Sn3Mn [P-1, no. 2] / r²SCAN / calculated energy gap: 0.00 eV
CuPt6CaB2 [P6/mmm, no. 191] / r²SCAN / DOS(EF): 0.30 per eV per atom
CuGdRbSe3 [Cmcm, no. 63] / r2SCAN+rVV10 / EFG Vzz (Rb): 1.71 ×10²¹ V/m² / EFG asymmetry (Rb): 0.35 / abs(CQ) for Rb: 5.51 MHz / highest nuclear quadrupole resonance frequency of rubidium: 2.81 MHz / EFG Vzz (Gd): 4.73 ×10²¹ V/m² / EFG asymmetry (Gd): 0.09
Cu4BaSi2 [I4/mcm, no. 140] / r²SCAN / spectral width of the indefinite-permittivity range: 0.00 eV / mean imaginary dielectric constant ε₂ due to interband transitions at wavelengths of 800 to 2500 nm: 16
RhMn3Se6 [R3, no. 146] / r²SCAN / DOS(EF): 0.26 per eV per atom
AgAlP2S6 [C2] / r2SCAN+rVV10 / elastic modulus c46: -1.2 GPa
La7Ir5In6Ge3 [P-6] / r²SCAN / DOS(EF): 0.77 per eV per atom
Y6RhP2Se3 [C2/m] / r²SCAN / ε1 at 633 nm: 7.3 / imaginary part of the dielectric function at 633 nm: 5.4
FeMn3Na3S8 [R-3m, no. 166] / HSE06 / calculated bandgap Eg for a single spin orientation: 2.34 eV
EuY3P4O16 [Cm, no. 8] / r²SCAN / minimum phosphorus–oxygen bond distance d_min: 1.54 Å / minimum yttrium–oxygen bond distance d_min: 2.31 Å / minimum europium–oxygen bond distance d_min: 2.34 Å
C16H13BrN2O3 [Cc] / r2SCAN+rVV10 / hull distance: 275 meV per atom / atomisation energy per atom: 5.10 eV atom⁻¹ / crystallographic density Dx: 1.72 g/cm3
SnCuTi [P63/mmc, no. 194] / r²SCAN / ρλ along the worst axis: 61.1 ×10⁻¹⁶ Ω m²
ZnTa2O6 [Imm2] / r²SCAN / bulk modulus B: 192 GPa
Mn2CuTl3Cl8 [P-3m1, no. 164] / r2SCAN+U+rVV10 / hole effective mass mh* in the (001) plane: 5.3 m0
SrCa2MgF8 [P2/m] / r²SCAN / ∂Eg/∂p: 59.8 meV/GPa / calculated band gap volume deformation potential: -4.97 eV / calculated hydrostatic deformation potential of the lowest direct gap (dE/d ln V): -4.86 eV / bulk modulus: 83.1 GPa
CsMoO2(PO4) [Fddd] / r²SCAN / EFG Vzz (Cs): -9.61 ×10²¹ V/m² / EFG asymmetry (Cs): 0.35 / abs(CQ) for Cs: 0.797 MHz / highest nuclear quadrupole resonance frequency of cesium: 0.169 MHz / EFG Vzz (Mo): 7.84 ×10²¹ V/m² / EFG asymmetry (Mo): 0.69